Formula & Space group & System & Theory & Remark & Phonon frequency at 50% thermal conductivity accumulation [THz] & Phonon mean-free-path threshold below which 50% of heat conduction occurs [nm] \\
\hline
C & Fd-3m & interstitial Cu, charge -2, 1 unpaired electron, no free-carrier scattering, 1e20 defects/cm³, 300 K, relaxation-time approximation & r2SCAN + T-matrix and Boltzmann transport & this method missed its lab check on dopants that give free carriers; leaves out scattering by the defect's spin or reorientation & 6.7 & 170 \\